DFT results

[DFT-LDA] Ag6Zn6Sn [C2/m], neutral Sn-on-Zn antisite (site 2 of 2), 26-atom cell: electronic density of states near the Fermi level (within about 0.4 eV) = 0.247 states/eV per atom